Computed values

With r2SCAN+rVV10, we obtain for Sr₂CaSnSe₄ (P2/m, no. 10) an averaged Sr self-IFC of 80 N/m, an averaged Ca self-IFC of 68 N/m, an averaged Sn self-IFC of 51 N/m and an averaged Se self-IFC of 70 N/m.